Calculated properties

Formula & Symmetry & System & Theory & Remark & Result \\
\hline
Ta2NbGa2 & P4/mbm & (100) surface, 6.8 Å film & r²SCAN & - & E$_{vac}$ − E$_{F}$ 4.32 eV \\
ordered BeSnP$_{0.5}$As$_{1.5}$ & C2, #5 & - & GGA-PBEsol & - & E$_{form}$ -0.18 eV per atom \\
thallium manganese trichloride(001) slab & Pnma, #62 & 21.7 Å thick & EV93 & - & net magnetization 1.00 μ_B/atom \\
PbSn$_{2}$S$_{2}$Se & P2$_{1}$, #4 & - & GW (G0W0 from HSE06) & - & calculated width of the largest electronic gap close to E$_{F}$ 0.399 eV; calculated highest occupied to lowest unoccupied eigenvalue gap 0.399 eV \\
dichlorodioxomolybdenum(VI) & Cc, #9 & neutral vacant chlorine site (VCl) (site 2 of 2), 30-atom supercell & HISS & doubtful: the result may have an error that comes from the set-up or the analysis & largest local spin magnetic moment μ$_{spin}$ 0.482 Bohr magnetons \\
Sc4Ga2O & - & (100) film, about 8 Å thick (on the ordered crystal's own axes), with Lu for the outermost Sc & optB88-vdW & - & density of electronic states g(E) within roughly 0.2 eV on either side of the Fermi level 0.671 states/eV per atom \\
SrGeV$_{2}$O$_{8}$ & P-3, #147 & neutral vacant vanadium site (Va$_{V}$), supercell size: 36 atoms, reference: pure elements & GGA-PBEsol & - & formation energy E$_{f}$ 11.34 eV \\
Pt3S2Se2Te2 & Cm & - & DFT-LDA & doubtful: it includes the strain energy of another functional's geometry & E$_{form}$ -0.36 eV per atom \\
ordered Hf$_{0.25}$Zr$_{0.25}$Ti$_{0.5}$N(110) slab & P4mm, #99 & 8.8 Å thick & HSE & - & calculated band gap 0.00 eV \\
ScZrSnC & P-6m2, #187 & - & PET-OMAD-S (machine-learned potential) & - & Voigt–Reuss–Hill shear modulus 66.90 GPa; isotropic Young's modulus in the Voigt–Reuss–Hill (VRH) scheme 165.2 GPa; elastic constant C$_{11}$ 195.6 GPa; elastic constant C$_{12}$ 64.49 GPa; elastic constant C$_{13}$ 52.33 GPa; elastic constant C$_{33}$ 205.2 GPa \\
KNaPtTe$_{2}$ & Cmc2$_{1}$, #36 & antimony dopant on a tellurium site (SbTe) (7-fold site), substituted fraction x = 1/12 & r²SCAN & - & substitution energy E$_{sub}$ 1.25 eV \\
KRhSe2 & P-3m1 & - & PET-MAD-S 1.6 (machine-learned potential) & without LO-TO splitting & highest-frequency Γ mode without LO–TO splitting 221 1/cm \\
AgAl3 & P4/nmm & (001) surface, 15.8 Å film & HSE & - & calculated band gap 0.00 eV \\
CaC$_{6}$ & P6$_{3}$/mmc, #194 & neutral calcium self-interstitial (Ca$_{i}$), in the calcium-rich limit, using a cell of 42 atoms & HSE & doubtful: it includes the strain energy of another functional's geometry & formation energy E$_{f}$ 0.76 eV \\
La$_{2}$AuAl$_{7}$ & P4mm, #99 & neutral vacant gold site (VAu), 40-atom supercell & optB88-vdW & - & density of electronic states g(E) within roughly 0.4 eV on either side of the Fermi level 0.388 states/eV per atom \\
Zr$_{2}$Pt$_{9}$Sn & P4/mmm, #123 & neutral vacant platinum site (VPt) (site 2 of 4), supercell size: 24 atoms, reference: pure elements & r2SCAN+SOC & doubtful: it includes the strain energy of another functional's geometry & formation energy E$_{f}$ 1.99 eV \\